First-principles data

When the (010) surface of Ag2TlAsS4 (I222) (thickness t = 10.1 Å) is calculated with v2-sregTM, the calculated minimum direct band gap is 1.350 eV.
Experimentally, bulk CuAlSe2 (chalcopyrite, I-42d) has a band gap of 2.7 eV (direct). When the (11-20) surface of CuAlSe2 (R3m) (11.9 Å film) is calculated with DFT (PBEsol), the calculated minimum direct band gap is 0.731 eV.
We ran sX-LDA on the (11-20) surface of Ca2MgO3 (P-3m1) (thickness t = 9.7 Å) and found that its calculated minimum direct band gap is 3.411 eV.
Measurements on bulk AgF (Fm-3m) find a smallest direct gap of 4.63 eV (single crystal, direct transition at zone centre). When the (001) surface of rock-salt AgF (thickness t = 9.8 Å) is calculated with DFT (PBEsol) (remark: doubtful: the gap is so narrow that the bands may be crossed or inverted), the calculated minimum direct band gap is 0.622 eV.
We ran DFT (r2SCAN) on the (10-10) surface of SnSiGe2 (P-3m1) (slab thickness 3.6 Å, H-passivated) and found that its calculated minimum direct band gap is 1.438 eV.
When the (110) surface of BaCaCdPAs (Cmc21) (thickness t = 12.7 Å) is calculated with vdW-DF, the calculated minimum direct band gap is 1.016 eV.
We ran HSE06+D3(BJ) on Nb3TeCl7 (P-3m1) and found that its calculated minimum direct band gap is 1.574 eV and its hole effective mass (harmonic mean over directions) is 2.400 m₀.
We ran DFT (PBEsol) on the (010) surface of Rb2Pd3S4 (Fddd) (5.4 Å film) (remark: doubtful: the gap is so narrow that the bands may be crossed or inverted) and found that its calculated minimum direct band gap is 0.145 eV.